Relaxed structures from a DFT study of S on Sb's site at the Ga core of the 90° Shockley partial in GaSb (F-43m)

They can include metastable forms and reference structures, such as a clean host or a free molecule. Learned potentials proposed many of the starting structures, and made any amorphous part.

The defect in the dipole's cell (Ga288SSb287, charge -1), relaxed in r2SCAN:
576
Lattice="21.2393 -21.3152 0.0118 23.7565 21.3152 -0.032 0 0 17.3492" pbc="T T T"
Sb 22.124 -18.206 0.018
Ga 24.598 -17.307 0.017
Sb 24.487 -14.651 0.012
Sb 16.968 -14.643 0.011
Ga 19.476 -13.752 0.016
Ga 26.95 -13.714 0.006
Sb 11.875 -11.11 0.02
Sb 19.438 -11.088 0.012
Sb 26.916 -11.076 0.004
Ga 21.947 -10.209 0.01
Sb 21.977 -7.551 0.013
Sb 29.421 -7.565 -0.001
Ga 24.483 -6.66 0.009
Ga 31.912 -6.71 0.015
Ga 9.301 -6.628 0.017
Ga 16.974 -6.649 0.002
Sb 31.937 -4.073 0.002
Sb 9.207 -3.962 0.021
Sb 17.105 -3.982 0
Sb 24.596 -4.006 0.014
Ga 4.148 -3.108 0.019
Ga 19.659 -3.115 0.006
Ga 27.098 -3.098 0
Sb 20.009 -0.468 0.005
Sb 27.394 -0.457 0.01
Ga 22.522 0.446 -0.006
Ga 1.25 0.452 0.044
Sb 30.421 3.044 -0.007
Sb 22.842 3.095 0.005
Sb 38.342 3.052 -0.003
S 15.489 3.284 0.015
Ga 33.031 3.862 0.037
Ga 17.831 4.019 0.016
Ga 25.377 4.001 0.005
Ga 40.834 4.011 -0.01
Sb 33.086 6.57 0.007
Sb 18.021 6.661 0.009
Sb 25.499 6.66 0.003
Ga 20.533 7.531 0.001
Ga 28.025 7.543 0.006
Ga 35.613 7.503 -0.011
Sb 20.557 10.187 -0.001
Sb 28.06 10.208 -0.001
Ga 15.613 11.058 0.015
Ga 23.05 11.092 -0.008
Ga 30.58 11.09 0.007
Sb 15.584 13.689 0.044
Sb 23.017 13.751 -0.014
Sb 30.553 13.762 -0.007
Ga 18.053 14.59 -0.02
Ga 25.51 14.648 -0.013
Sb 25.41 17.307 -0.02
Ga 20.403 18.184 -0.02
Ga 34.427 -3.276 0.121
Sb 3.787 -0.45 0.108
Ga 8.617 0.43 0.088
Ga 14.921 0.815 0.318
Sb 34.85 -0.685 0.512
Ga 12.629 0.732 1.34
Sb 37.516 -0.614 1.925
Sb 13.225 -3.869 2.002
Sb 11.898 3.206 1.992
Sb 30.626 -11.089 2.147
Ga 13.169 -6.56 2.096
Ga 37.995 -3.209 2.143
Ga 15.843 -3.022 2.124
Sb 31.001 -0.48 2.097
Ga 42.532 0.468 2.146
Ga 21.598 4 2.148
Ga 7.032 4.06 2.13
Ga 14.346 4.115 2.06
Sb 14.387 6.735 2.131
Ga 9.409 7.603 2.102
Sb 21.658 17.287 2.144
Ga 24.125 18.194 2.146
Sb 18.386 -18.196 2.179
Ga 20.873 -17.294 2.186
Sb 20.749 -14.64 2.181
Sb 28.187 -14.618 2.158
Ga 15.646 -13.806 2.18
Ga 23.241 -13.755 2.179
Sb 15.644 -11.114 2.173
Sb 23.198 -11.1 2.176
Ga 33.128 -10.281 2.163
Ga 10.618 -10.171 2.191
Ga 18.166 -10.211 2.184
Ga 25.687 -10.2 2.177
Sb 33.116 -7.661 2.163
Sb 25.712 -7.55 2.176
Sb 10.631 -7.471 2.18
Sb 18.203 -7.535 2.19
Ga 35.588 -6.798 2.248
Ga 20.733 -6.664 2.184
Ga 28.206 -6.665 2.165
Sb 5.455 -3.971 2.196
Sb 20.855 -4.002 2.196
Sb 28.295 -4.014 2.165
Ga 23.381 -3.102 2.182
Ga 30.792 -3.14 2.175
Ga 7.961 -3.025 2.233
Sb 16.398 -0.388 2.204
Sb 23.657 -0.449 2.2
Ga 18.901 0.428 2.206
Ga 26.183 0.46 2.162
Sb 4.6 3.101 2.176
Sb 19.077 3.085 2.161
Sb 26.612 3.101 2.173
Ga 36.922 3.837 2.158
Ga 29.193 3.968 2.17
Sb 29.285 6.643 2.174
Sb 36.875 6.553 2.152
Sb 21.756 6.651 2.171
Ga 31.837 7.49 2.189
Ga 16.863 7.585 2.184
Ga 24.262 7.556 2.168
Sb 16.86 10.207 2.18
Sb 24.301 10.216 2.165
Sb 31.865 10.19 2.172
Ga 19.338 11.095 2.167
Ga 26.808 11.113 2.165
Sb 19.293 13.738 2.159
Sb 26.785 13.776 2.16
Ga 21.767 14.637 2.156
Ga 29.294 14.679 2.165
Sb 23.792 20.853 2.162
Sb 35.563 -4.172 2.306
Ga 5.091 0.457 2.258
Sb 34.267 2.981 2.252
Sb 7.683 -0.36 2.42
Ga 33.474 0.416 2.475
Sb 12.686 -0.364 3.854
Ga 12.075 -2.967 4.215
Ga 38.69 0.43 4.161
Ga 10.699 4.13 4.235
Sb 16.966 -14.657 4.343
Sb 24.48 -14.655 4.348
Ga 19.476 -13.762 4.347
Ga 26.956 -13.763 4.343
Sb 19.443 -11.099 4.346
Sb 26.905 -11.119 4.341
Ga 14.387 -10.166 4.331
Ga 21.952 -10.216 4.345
Ga 29.386 -10.246 4.324
Sb 21.986 -7.557 4.346
Sb 29.379 -7.617 4.333
Sb 14.405 -7.469 4.305
Ga 31.879 -6.844 4.329
Ga 24.489 -6.657 4.344
Ga 16.945 -6.595 4.349
Sb 31.872 -4.231 4.317
Sb 39.21 -4.055 4.331
Sb 24.606 -4.003 4.344
Ga 27.112 -3.107 4.335
Sb 27.366 -0.453 4.333
Sb 41.265 -0.463 4.255
Ga 29.869 0.421 4.275
Ga 1.252 0.458 4.339
Sb 15.456 3.087 4.251
Sb 22.821 3.105 4.329
Sb 38.317 3.077 4.312
Sb 8.235 3.225 4.317
Ga 25.363 4.007 4.328
Ga 40.834 3.996 4.308
Sb 18.043 6.636 4.342
Sb 10.658 6.749 4.252
Sb 25.506 6.671 4.337
Ga 20.53 7.537 4.341
Ga 35.622 7.495 4.33
Ga 13.145 7.564 4.321
Ga 28.034 7.564 4.333
Sb 13.134 10.193 4.324
Sb 20.563 10.188 4.332
Sb 28.083 10.237 4.331
Ga 23.051 11.093 4.335
Ga 30.61 11.14 4.33
Sb 23.013 13.749 4.327
Sb 30.62 13.831 4.325
Ga 18.053 14.613 4.331
Ga 25.503 14.642 4.326
Sb 25.39 17.297 4.318
Ga 20.412 18.2 4.305
Sb 22.129 -18.203 4.355
Ga 24.603 -17.304 4.357
Sb 11.876 -11.115 4.352
Ga 9.387 -6.501 4.357
Sb 17.027 -3.913 4.357
Sb 9.413 -3.788 4.359
Ga 4.116 -3.117 4.353
Ga 19.609 -3.09 4.358
Sb 3.763 -0.457 4.359
Sb 19.951 -0.443 4.447
Ga 15.171 0.418 4.388
Ga 22.487 0.454 4.395
Sb 30.42 3.049 4.362
Ga 33.049 3.877 4.434
Ga 17.932 3.986 4.354
Sb 33.084 6.579 4.388
Ga 15.623 11.04 4.356
Sb 15.605 13.662 4.375
Ga 34.29 -3.298 4.473
Ga 8.795 0.654 4.692
Sb 33.795 -0.702 4.93
Ga 11.078 0.65 5.687
Sb 31.194 -0.665 6.285
Sb 37.695 -0.486 6.406
Ga 42.498 0.452 6.44
Sb 11.826 3.136 6.378
Ga 14.302 4.012 6.449
Ga 9.429 7.584 6.448
Sb 18.362 -18.207 6.517
Ga 20.858 -17.308 6.524
Sb 20.738 -14.649 6.522
Sb 28.194 -14.613 6.523
Ga 23.235 -13.765 6.521
Ga 15.697 -13.75 6.511
Sb 15.67 -11.076 6.495
Sb 23.19 -11.108 6.519
Sb 30.635 -11.099 6.488
Ga 33.129 -10.265 6.508
Ga 10.619 -10.174 6.52
Ga 18.188 -10.19 6.509
Ga 25.681 -10.214 6.51
Sb 25.7 -7.565 6.515
Sb 33.116 -7.638 6.517
Sb 10.63 -7.475 6.522
Sb 18.222 -7.523 6.502
Ga 35.601 -6.801 6.547
Ga 20.751 -6.656 6.512
Ga 28.196 -6.7 6.508
Ga 13.162 -6.552 6.49
Sb 28.262 -4.057 6.512
Sb 5.431 -4.004 6.51
Sb 20.875 -3.999 6.51
Sb 13.209 -3.855 6.478
Ga 30.759 -3.265 6.479
Ga 37.96 -3.15 6.482
Ga 23.405 -3.098 6.515
Ga 7.924 -3.05 6.508
Sb 23.741 -0.449 6.532
Ga 26.255 0.471 6.525
Sb 4.611 3.116 6.51
Sb 19.123 3.086 6.524
Sb 26.598 3.118 6.507
Ga 21.632 3.99 6.513
Ga 29.161 3.994 6.501
Ga 37.031 3.971 6.515
Ga 7.061 4.068 6.517
Sb 36.946 6.646 6.497
Sb 14.338 6.654 6.487
Sb 21.757 6.65 6.511
Sb 29.275 6.662 6.508
Ga 16.826 7.525 6.508
Ga 24.262 7.549 6.507
Ga 31.815 7.538 6.524
Sb 16.852 10.16 6.514
Sb 24.302 10.208 6.503
Sb 31.855 10.221 6.507
Ga 19.329 11.071 6.498
Ga 26.807 11.098 6.502
Sb 19.298 13.716 6.487
Sb 26.776 13.76 6.494
Ga 21.765 14.646 6.492
Ga 29.281 14.651 6.49
Sb 21.661 17.302 6.48
Ga 24.131 18.208 6.487
Sb 23.812 20.871 6.48
Sb 35.568 -4.177 6.583
Ga 15.801 -3.005 6.563
Sb 7.341 -0.433 6.616
Ga 18.66 0.448 6.607
Ga 4.862 0.454 6.563
Sb 34.51 3.044 6.592
Sb 16.061 -0.345 6.748
Ga 35.224 0.455 6.802
Sb 11.076 -0.414 8.198
Sb 14.44 -7.512 8.638
Sb 39.21 -4.087 8.629
Ga 11.706 -3.008 8.552
Sb 27.557 -0.453 8.624
Sb 41.371 -0.465 8.64
Ga 30.156 0.431 8.605
Ga 38.86 0.397 8.603
Sb 30.462 3.084 8.645
Ga 10.69 4.092 8.567
Sb 10.65 6.715 8.613
Ga 18.053 14.589 8.647
Ga 20.406 18.188 8.648
Sb 22.134 -18.204 8.693
Ga 24.612 -17.307 8.693
Sb 24.493 -14.651 8.688
Sb 16.969 -14.644 8.686
Ga 19.475 -13.746 8.691
Ga 26.96 -13.719 8.682
Sb 11.878 -11.1 8.693
Sb 19.439 -11.078 8.688
Sb 26.925 -11.078 8.68
Ga 14.4 -10.193 8.667
Ga 21.951 -10.202 8.687
Ga 29.416 -10.206 8.661
Sb 29.429 -7.565 8.676
Sb 21.984 -7.541 8.689
Ga 31.927 -6.72 8.689
Ga 9.301 -6.624 8.692
Ga 16.979 -6.642 8.679
Ga 24.494 -6.648 8.686
Sb 31.965 -4.073 8.688
Sb 9.21 -3.959 8.694
Sb 17.102 -3.98 8.676
Sb 24.617 -3.988 8.69
Ga 4.151 -3.102 8.694
Ga 19.656 -3.108 8.687
Ga 27.136 -3.094 8.687
Sb 20.019 -0.461 8.69
Ga 1.246 0.452 8.719
Ga 22.54 0.451 8.69
Sb 38.341 3.045 8.673
Sb 8.276 3.107 8.664
Sb 22.854 3.101 8.686
Sb 15.515 3.236 8.68
Ga 33.071 3.908 8.708
Ga 25.383 4.003 8.689
Ga 40.833 4.006 8.665
Ga 17.99 4.062 8.684
Sb 33.093 6.602 8.678
Sb 18.069 6.691 8.682
Sb 25.501 6.662 8.681
Ga 28.027 7.539 8.685
Ga 35.626 7.517 8.664
Ga 13.131 7.561 8.652
Ga 20.553 7.574 8.676
Sb 13.128 10.185 8.66
Sb 20.575 10.219 8.673
Sb 28.063 10.206 8.676
Ga 15.619 11.032 8.678
Ga 23.063 11.114 8.669
Ga 30.58 11.092 8.683
Sb 15.595 13.658 8.697
Sb 23.024 13.767 8.663
Sb 30.554 13.763 8.668
Ga 25.516 14.66 8.663
Sb 25.413 17.316 8.656
Ga 34.462 -3.276 8.791
Sb 3.788 -0.445 8.783
Ga 8.608 0.429 8.755
Ga 14.938 0.68 9.017
Sb 34.976 -0.694 9.179
Ga 12.657 0.658 10.015
Sb 37.551 -0.647 10.649
Sb 13.222 -3.863 10.677
Sb 11.883 3.147 10.706
Sb 28.196 -14.621 10.837
Sb 15.65 -11.102 10.846
Sb 23.204 -11.095 10.849
Sb 30.631 -11.099 10.828
Ga 33.131 -10.289 10.848
Ga 25.694 -10.193 10.85
Ga 28.221 -6.651 10.843
Ga 13.168 -6.553 10.77
Ga 38.018 -3.246 10.818
Ga 15.848 -3.044 10.822
Ga 26.332 0.447 10.833
Ga 42.519 0.463 10.822
Sb 19.148 3.099 10.848
Ga 36.936 3.858 10.832
Ga 7.054 4.056 10.813
Ga 14.284 4.151 10.833
Sb 29.296 6.628 10.845
Sb 36.887 6.569 10.827
Sb 21.763 6.66 10.844
Sb 14.359 6.756 10.847
Ga 9.422 7.59 10.781
Ga 16.851 7.569 10.848
Ga 24.265 7.562 10.848
Sb 24.305 10.221 10.841
Sb 31.866 10.192 10.848
Ga 19.332 11.097 10.84
Ga 26.811 11.115 10.841
Sb 19.289 13.741 10.833
Sb 26.787 13.778 10.835
Ga 21.764 14.641 10.831
Ga 29.296 14.68 10.841
Sb 21.653 17.291 10.818
Ga 24.121 18.197 10.821
Sb 23.786 20.856 10.837
Sb 18.386 -18.198 10.854
Ga 20.874 -17.293 10.858
Sb 20.751 -14.638 10.854
Ga 15.654 -13.793 10.854
Ga 23.245 -13.752 10.852
Ga 10.62 -10.169 10.867
Ga 18.171 -10.196 10.862
Sb 33.114 -7.663 10.854
Sb 10.631 -7.47 10.854
Sb 18.208 -7.518 10.872
Sb 25.726 -7.542 10.85
Ga 35.602 -6.85 10.896
Ga 20.741 -6.652 10.861
Sb 35.604 -4.242 10.943
Sb 5.457 -3.969 10.871
Sb 20.869 -3.989 10.871
Sb 28.334 -3.998 10.854
Ga 23.403 -3.089 10.862
Ga 30.843 -3.132 10.874
Ga 7.964 -3.023 10.908
Sb 31.154 -0.477 10.862
Sb 16.41 -0.429 10.908
Sb 23.757 -0.441 10.858
Ga 18.9 0.444 10.881
Ga 5.097 0.458 10.935
Sb 34.295 3.026 10.916
Sb 4.615 3.103 10.856
Sb 26.629 3.101 10.853
Ga 29.214 3.947 10.864
Ga 21.643 4.005 10.854
Ga 31.842 7.494 10.871
Sb 16.857 10.196 10.855
Sb 7.689 -0.358 11.096
Ga 33.663 0.438 11.126
Sb 12.671 -0.386 12.545
Ga 12.072 -2.982 12.901
Sb 41.264 -0.463 12.944
Ga 38.692 0.437 12.875
Ga 10.721 4.101 12.922
Sb 10.662 6.728 12.939
Sb 22.13 -18.202 13.028
Ga 24.605 -17.302 13.03
Sb 16.969 -14.654 13.017
Sb 24.484 -14.651 13.022
Ga 19.477 -13.759 13.021
Ga 26.96 -13.756 13.016
Sb 11.88 -11.112 13.028
Sb 19.447 -11.096 13.019
Sb 26.913 -11.109 13.015
Ga 14.389 -10.161 13.005
Ga 21.956 -10.211 13.019
Ga 29.392 -10.225 12.996
Sb 21.996 -7.552 13.019
Sb 29.394 -7.594 13.013
Sb 14.407 -7.464 12.979
Ga 31.887 -6.78 13.012
Ga 16.946 -6.589 13.04
Ga 24.501 -6.649 13.019
Ga 9.385 -6.507 13.032
Sb 31.929 -4.163 13.035
Sb 39.214 -4.066 13.02
Sb 24.631 -3.995 13.019
Sb 9.411 -3.795 13.035
Ga 4.115 -3.117 13.026
Ga 19.613 -3.086 13.033
Ga 27.142 -3.094 13.027
Sb 3.767 -0.456 13.034
Sb 27.481 -0.451 13.035
Ga 1.253 0.458 13.014
Ga 22.527 0.452 13.044
Sb 15.448 3.089 12.998
Sb 22.828 3.105 13.038
Sb 38.313 3.086 12.992
Sb 8.243 3.231 13.022
Ga 17.925 3.99 13.001
Ga 25.375 3.997 13.026
Ga 40.832 3.997 12.984
Sb 18.037 6.64 13.014
Sb 25.51 6.663 13.01
Ga 20.526 7.539 13.009
Ga 35.625 7.5 13.006
Ga 13.137 7.569 13.024
Ga 28.04 7.552 13.007
Sb 13.13 10.198 13.028
Sb 20.559 10.19 13.004
Sb 28.085 10.228 13.003
Ga 15.621 11.04 13.031
Ga 23.048 11.095 13.008
Ga 30.61 11.135 13.008
Sb 23.01 13.75 13.001
Sb 30.618 13.826 13.001
Ga 18.05 14.605 13.01
Ga 25.5 14.643 13
Sb 25.386 17.298 12.993
Ga 20.411 18.2 12.985
Sb 17.029 -3.906 13.059
Ga 34.397 -3.301 13.086
Sb 19.98 -0.44 13.101
Ga 15.154 0.419 13.057
Ga 30.033 0.372 13.116
Sb 30.442 3.035 13.054
Ga 33.052 3.876 13.111
Sb 33.093 6.579 13.065
Sb 15.6 13.661 13.057
Sb 34.042 -0.732 13.426
Ga 8.795 0.659 13.376
Ga 11.078 0.632 14.376
Sb 37.713 -0.495 15.118
Ga 42.506 0.452 15.121
Sb 11.855 3.113 15.1
Ga 9.421 7.593 15.113
Sb 18.36 -18.206 15.192
Ga 20.855 -17.308 15.196
Sb 20.74 -14.648 15.194
Sb 28.188 -14.608 15.2
Ga 15.694 -13.755 15.184
Ga 23.235 -13.761 15.193
Sb 15.669 -11.08 15.169
Sb 23.195 -11.103 15.191
Sb 30.631 -11.09 15.16
Ga 10.621 -10.176 15.197
Ga 18.188 -10.198 15.184
Ga 25.684 -10.201 15.181
Ga 33.118 -10.238 15.188
Sb 25.714 -7.551 15.189
Sb 33.11 -7.616 15.195
Sb 10.631 -7.477 15.197
Sb 18.225 -7.532 15.18
Ga 35.598 -6.786 15.232
Ga 20.752 -6.661 15.185
Ga 28.208 -6.662 15.184
Ga 13.166 -6.557 15.169
Sb 5.428 -4.007 15.184
Sb 20.878 -4.004 15.179
Sb 28.312 -4.018 15.197
Sb 13.207 -3.861 15.162
Ga 37.967 -3.156 15.173
Ga 7.923 -3.056 15.183
Ga 23.407 -3.104 15.183
Ga 30.79 -3.101 15.167
Sb 23.738 -0.457 15.191
Sb 31.404 -0.541 15.186
Ga 4.867 0.452 15.241
Ga 26.248 0.459 15.181
Sb 4.6 3.114 15.189
Sb 19.044 3.087 15.21
Sb 26.616 3.106 15.19
Ga 14.342 3.99 15.222
Ga 21.585 3.99 15.212
Ga 29.18 3.993 15.191
Ga 37.015 3.966 15.193
Ga 7.043 4.073 15.2
Sb 14.354 6.641 15.202
Sb 21.749 6.646 15.179
Sb 36.942 6.64 15.173
Sb 29.278 6.66 15.184
Ga 16.828 7.542 15.179
Ga 24.261 7.541 15.179
Ga 31.819 7.53 15.204
Sb 16.846 10.176 15.198
Sb 24.297 10.201 15.174
Sb 31.859 10.215 15.184
Ga 19.329 11.068 15.175
Ga 26.805 11.092 15.172
Sb 19.295 13.712 15.168
Sb 26.773 13.754 15.165
Ga 21.762 14.644 15.168
Ga 29.279 14.648 15.164
Sb 21.659 17.301 15.16
Ga 24.129 18.207 15.163
Sb 23.817 20.87 15.158
Sb 35.571 -4.165 15.267
Ga 15.789 -2.978 15.266
Sb 7.349 -0.437 15.299
Ga 18.678 0.443 15.262
Sb 34.498 3.024 15.27
Sb 16.07 -0.289 15.422
Ga 35.234 0.438 15.44
Sb 11.094 -0.423 16.886
Ga 11.706 -3.021 17.238
Ga 29.939 0.392 17.189
Ga 10.663 4.121 17.224
Ga 14.397 -10.204 17.342
Ga 29.405 -10.203 17.33
Sb 14.439 -7.523 17.314
Sb 39.205 -4.088 17.322
Sb 41.383 -0.467 17.322
Ga 38.891 0.419 17.272
Sb 8.266 3.107 17.34
Sb 10.641 6.738 17.282
Ga 13.124 7.58 17.329
Sb 13.126 10.199 17.33
